Q: What does HSE06 on r²SCAN geometries give for an O atom (bonded to 1 In, 1 Ga and 1 Zn; 3.00 Å from the defect) at an O vacancy holding two H (charge +2; as one H on metal and a hydroxyl; the missing O was bonded to 1 In and 3 Zn; nearest metals Zn at 1.9 Å, In at 1.9 Å, Zn at 2.0 Å, Zn at 3.1 Å and Zn at 3.2 Å) in low-density a-InGaZnO4 (ρ = 4.75 g/cm³) (remark: such values missed their lab check; a learned potential made the glass)?
A: The ¹⁷O quadrupole coupling constant (C_Q) is 4.63 MHz.